Q: What does r2SCAN+rVV10 give for Mg₅Pd₅Sb (010) (space group Pmm2, #25)?
A: The surface formation energy is 1.24 J/m^2.

Q: What does r2SCAN+rVV10 give for the (130) surface of SrPb4Se5 (space group I4/m)?
A: The surface formation energy is 0.37 J/m^2.

Task: estimate the DFT-r2SCAN result for Ta₅As₄ (210) (space group I4/m, #87).
Answer: surface formation energy 1.35 J/m^2

Q: What does r2SCAN+rVV10 give for Cd₆InSb₄I₃ (111) (space group Fm3̄m, #225)?
A: The surface formation energy is 0.18 J/m^2.